V₇S₈ (C2) | r2SCAN | magnetic moment per atom 0.00 Bohr magnetons per atom
K₂WCl₄F₂ (C2/m) | r²SCAN+U+rVV10 | magnetic moment per atom 0.00 Bohr magnetons per atom
Tl2TcBr2F4 (C2/m) | r²SCAN+rVV10 | magnetic moment per atom 0.00 Bohr magnetons per atom
CuAl₂S₄ (I-42m) | r2SCAN | magnetic moment per atom 0.14 Bohr magnetons per atom
Cs3CoO4 (Pnma) | r²SCAN+U | magnetic moment per atom 0.50 Bohr magnetons per atom
Fe₃AuN (Pm-3m) | r2SCAN | magnetic moment per atom 1.63 Bohr magnetons per atom
Rb₃NaU₃S₈ (R-3m) | r²SCAN+rVV10 | magnetic moment per atom 0.40 Bohr magnetons per atom
NiPd5Al2 (Pbam) | r2SCAN | magnetic moment per atom 0.15 Bohr magnetons per atom
MnTiGeO₆ (P4₂nm) | r²SCAN+U | magnetic moment per atom 0.33 Bohr magnetons per atom
NiPd₃ (Pnnm) | r2SCAN | magnetic moment per atom 0.51 Bohr magnetons per atom
KEuAsO₄ (P2₁/m) | r2SCAN | magnetic moment per atom 1.00 Bohr magnetons per atom
Sr₂CoN₂ (I4/mmm) | r2SCAN | magnetic moment per atom 0.00 Bohr magnetons per atom
Mn₃Pd₁₂In (P4/mmm) | r2SCAN | magnetic moment per atom 0.93 Bohr magnetons per atom
Li7Ni5O12 (C2) | r²SCAN+U | magnetic moment per atom 0.00 Bohr magnetons per atom
VCrMnAl (F-43m) | r2SCAN | magnetic moment per atom 0.75 Bohr magnetons per atom
AgCoCrF₆ (P-31c) | r²SCAN+U | magnetic moment per atom 0.67 Bohr magnetons per atom
Zr₆Cu₅Al (Immm) | r2SCAN | magnetic moment per atom 0.29 Bohr magnetons per atom
CaRh2IrC (P4/mmm) | r2SCAN | magnetic moment per atom 0.04 Bohr magnetons per atom
Ti₃Zn₇ (C2/m) | r2SCAN | magnetic moment per atom 0.03 Bohr magnetons per atom
Zr₃Pd₂Zn₇ (R-3m) | r2SCAN | magnetic moment per atom 0.22 Bohr magnetons per atom
AgCuScCl₆ (C2/c) | r²SCAN+U | magnetic moment per atom 0.00 Bohr magnetons per atom
LiGaNpCl6 (P42nm) | r²SCAN+U | magnetic moment per atom 0.33 Bohr magnetons per atom
NpHBr₂ (P6₃/mmc) | r²SCAN+rVV10 | magnetic moment per atom 0.00 Bohr magnetons per atom
Ni₂CuAgN (P4/mmm) | r2SCAN | magnetic moment per atom 0.05 Bohr magnetons per atom
Sc₅Ni₂As (I4/mcm) | r2SCAN | magnetic moment per atom 0.00 Bohr magnetons per atom
Mn2Rh4GaGe (R-3m) | r2SCAN | magnetic moment per atom 1.15 Bohr magnetons per atom
BaPbMnSe₃ (Cmcm) | r²SCAN+rVV10 | magnetic moment per atom 0.00 Bohr magnetons per atom
BaCeAu₂Sn₂ (P-3m1) | r2SCAN | magnetic moment per atom 0.00 Bohr magnetons per atom
Hg2InF8 (C2/m) | r²SCAN+rVV10 | magnetic moment per atom 0.09 Bohr magnetons per atom
K₃Ac₂NpS₆ (C2/m) | r²SCAN+rVV10 | magnetic moment per atom 0.00 Bohr magnetons per atom
NiPt₅As (P4/mmm) | r2SCAN | magnetic moment per atom 0.00 Bohr magnetons per atom
BiFeTaO6 (P42nm) | r²SCAN+U | magnetic moment per atom 0.00 Bohr magnetons per atom